Computed values

the Boltzmann equation for a metal (on r2SCAN's electron-phonon coupling, with PBEsol's spin-orbit correction) run on Y2Hf2N3 (#166), spin-orbit: if heavy finished: resistivity due to phonon scattering at 300 K, calculated with the r2SCAN functional and any correction for spin-orbit interaction = 54.95 uOhm cm, electrical resistivity due to phonon scattering at 300 K in the direction of highest conductivity (r²SCAN plus any spin-orbit coupling correction) = 53.92 uOhm cm, ρ_max/ρ_min over directions (r2SCAN, SOC-corrected where applicable) = 1.06, r2SCAN electron mean free path at 300 K, including any spin-orbit correction = 4.8 nm, electron transport relaxation time τ_tr at 300 K (Drude model, r2SCAN, incl. any SOC correction) = 9.9 fs, 300 K resistivity of 8-nm-wide square nanowires from r2SCAN, corrected for spin-orbit interaction where applicable = 73.3 uOhm cm
phonons alone in r2SCAN, at 300 K run on Ti3GaC (#63), spin-orbit: if heavy finished: resistivity due to phonon scattering at 300 K, calculated with the r2SCAN functional and any correction for spin-orbit interaction = 29.87 uOhm cm, r2SCAN electron mean free path at 300 K, including any spin-orbit correction = 4.3 nm
phonons alone in r2SCAN, at 300 K run on SrPd4As2 (#65), spin-orbit: if heavy finished: resistivity due to phonon scattering at 300 K, calculated with the r2SCAN functional and any correction for spin-orbit interaction = 48.54 uOhm cm, r2SCAN electron mean free path at 300 K, including any spin-orbit correction = 3.9 nm
phonons alone in r2SCAN, at 300 K run on ZrGe (#63), spin-orbit: if heavy finished: resistivity due to phonon scattering at 300 K, calculated with the r2SCAN functional and any correction for spin-orbit interaction = 25.82 uOhm cm, r2SCAN electron mean free path at 300 K, including any spin-orbit correction = 10.5 nm